Formula & Case & Method & Remark & Result \\
\hline
amorphous ternary oxide containing indium and gallium in a mole ratio of 1 to 5 & O atom (bonded to 1 In and 2 Ga at 1.85 to 2.09 Å), melt-quench model no. 6, without defects & r²SCAN with semicore states & such values missed their lab check; a learned potential made the glass & nuclear quadrupole coupling constant C_Q of ¹⁷O 5.93 MHz \\
aqueous [Ta(C2H2O3)(OH)4]⁻ & distorted octahedral, singlet, ligand bound by 1 alcohol O and 1 carboxyl O; ligand, in any protonation state: glycolate & B3LYP-D4/C-PCM with no outer waters & - & bond length between Ta and the ligand's alcohol O 1.972 angstrom; bond length r(Ta–O) to the ligand's carboxyl group 2.170 angstrom; shortest bond distance r(Ta–OH) 1.967 angstrom; max. tantalum–hydroxide bond length r(Ta–OH) 1.993 angstrom \\
reaction Rh(acac)(cod)* → Rh(CH3C(O)CHC(CH2)O)(cod)* + H* on Rh(211) precovered with 7.3 CO per nm² & 1.78 nm² cell, acac: acetylacetonate, cod: 1,5-cyclooctadiene & rev-vdW-DF2 & the barrier may be too high, as the path starts above the reactants' lowest state & C-H separation at the saddle point for the dissociating bond 1.47 angstrom; absolute value of the transition-state imaginary frequency, frozen slab 844 cm⁻¹; net adsorbate charge at the transition state from Bader analysis 0.25 e; zero-point energy correction to the forward activation energy -0.14 eV \\
Sn-decorated Σ5 (310)[001] symmetric tilt grain boundary in bcc W & with 1.26 solute atoms per square nanometre & RPBE & the same calculation in r2SCAN missed its lab check & segregation energy at the most favorable segregation site, referenced to the lowest-energy bulk W site (negative means segregation is favorable) -1.02 eV \\